Calculated properties

- TiZn3 (#194): PBEsol density of states within about 0.2 eV of the Fermi level 0.491 states/eV per atom
- CoNi8 (#139): PBEsol density of states within about 0.2 eV of the Fermi level 1.360 states/eV per atom, spin polarisation near the Fermi level -75.64 %, shear modulus (Hill average) 114.4 GPa, Young's modulus (Hill average) 295.1 GPa, elastic constant C11 414.5 GPa, elastic constant C12 98.75 GPa
- SnCdSeTe (#26), on the lattice of SnGeSeTe: r2SCAN+rVV10 density of states within about 0.2 eV of the Fermi level 0.126 states/eV per atom
- IrPtSn4 (P4/mmm): PBEsol density of states within about 0.2 eV of the Fermi level 0.267 states/eV per atom, Drude plasma energy (mean over directions) 5.094 eV, Drude plasma energy (in the basal plane) 5.221 eV, resistivity times mean free path, ρλ (mean over directions) 18.85 10⁻¹⁶ Ω m², resistivity times mean free path, ρλ (in the basal plane) 18.14 10⁻¹⁶ Ω m², resistivity times mean free path, ρλ (along c) 20.44 10⁻¹⁶ Ω m²
- Hf5In (#123), on the lattice of Nb5In: rev-vdW-DF2 density of states within about 0.2 eV of the Fermi level 1.225 states/eV per atom
- AuAgIn3Sn (#25), at 1.5 GPa: GAM density of states within about 0.2 eV of the Fermi level 0.396 states/eV per atom
- Ni4N (Pm-3m), +2.4% biaxial strain in the (001) plane: r²SCAN (remark: doubtful: the cells may be in different spin or electronic states, so their differences needn't come from the stated change) density of states within about 0.2 eV of the Fermi level 1.086 states/eV per atom, spin polarisation near the Fermi level -68.60 %, largest spin moment on one atom 1.046 μB, energy relative to the unstrained cell 1.246 meV/atom, mean in-plane stress, positive in tension 7.063 GPa
- WNbRuNi (#47): HISS density of states within about 0.2 eV of the Fermi level 0.550 states/eV per atom, mean Fermi velocity 6.175 10⁵ m/s
- orthorhombic OsB2 (Pmmn), +2% biaxial strain in the (001) plane: PBEsol density of states within about 0.2 eV of the Fermi level 0.216 states/eV per atom, Drude plasma energy (mean over directions) 4.393 eV, resistivity times mean free path, ρλ (mean over directions) 15.91 10⁻¹⁶ Ω m², energy relative to the unstrained cell 14.83 meV/atom, mean in-plane stress, positive in tension 12.53 GPa
- LaNiAl3 (#119), on the lattice of LaNiGa3: AM05 density of states within about 0.2 eV of the Fermi level 0.555 states/eV per atom
- VRu2Cd (#225), at 10 GPa: PBEsol density of states within about 0.2 eV of the Fermi level 1.104 states/eV per atom, mean Fermi velocity 2.659 10⁵ m/s
- TiW2Ru (#71): LDA density of states within about 0.2 eV of the Fermi level 0.631 states/eV per atom, mean Fermi velocity 5.185 10⁵ m/s
- Nb2CSi (#25): PBEsol density of states within about 0.2 eV of the Fermi level 0.623 states/eV per atom, mean Fermi velocity 2.608 10⁵ m/s, shear modulus (Hill average) 59.83 GPa, Young's modulus (Hill average) 162.6 GPa, Drude plasma energy (mean over directions) 3.131 eV, resistivity times mean free path, ρλ (mean over directions) 18.11 10⁻¹⁶ Ω m²
- W6PtAl (#200): r²SCAN density of states within about 0.2 eV of the Fermi level 0.389 states/eV per atom
- Sr3CuAg2As3 (#155), -3% biaxial strain in the (10-10) plane: r2SCAN+rVV10 density of states within about 0.2 eV of the Fermi level 0.127 states/eV per atom, energy relative to the unstrained cell 17.38 meV/atom, mean in-plane stress, positive in tension -4.097 GPa
- Mo2N (Pmmn): HSEsol density of states within about 0.2 eV of the Fermi level 0.267 states/eV per atom
- hexagonal GaTe (P63/mmc), +5.4% shear strain between [11-20] and [1-100]: LDA density of states within about 0.2 eV of the Fermi level 0.015 states/eV per atom, energy relative to the unstrained cell 7.807 meV/atom, shear stress 1.584 GPa
- Pd4Zn2AgSn (#123), on the lattice of Pd4Zn2InSn: GAM density of states within about 0.2 eV of the Fermi level 0.418 states/eV per atom
- LaCu (#166), on the lattice of SrCu: HSE06 density of states within about 0.2 eV of the Fermi level 0.870 states/eV per atom
- Mg2Cu3Si (#166): r2SCAN-L density of states within about 0.2 eV of the Fermi level 0.242 states/eV per atom
- Hf2Pt3 (#139): AM05 density of states within about 0.2 eV of the Fermi level 0.424 states/eV per atom
- Ca2Ir2GaSi (#99): TM density of states within about 0.2 eV of the Fermi level 0.457 states/eV per atom
- ScTiMn4 (#216): LDA density of states within about 0.2 eV of the Fermi level 1.525 states/eV per atom, largest spin moment on one atom 0.000 μB
- TaNbAsP (#25), -2% biaxial strain in the (001) plane: PBEsol density of states within about 0.2 eV of the Fermi level 0.127 states/eV per atom, energy relative to the unstrained cell 15.79 meV/atom, mean in-plane stress, positive in tension -7.645 GPa